Computed values

With r2SCAN+rVV10, we obtain for cubic inverse perovskite Ba3SnN a mass density of 5.44 g/cc, a crystal binding energy relative to isolated atoms of 3.71 eV atom⁻¹ and a Fermi-level density of states of 1.19 per eV per atom.